## cation-ordered wurtzite Zn3WN4
DFT (r2SCAN) results
mean atomic volume: 12.2 Å³ per atom

## ZrSi0.9Ge0.1O4 (I41/a, #88), random mixed crystal
hybrid DFT (HSE06) results
band gap from the valence band maximum to the conduction band edge near k = (0, 0, 0.64): 6.13 eV
band gap from the valence band maximum to the conduction band edge near k = (0.55, 0.13, 0.02): 6.13 eV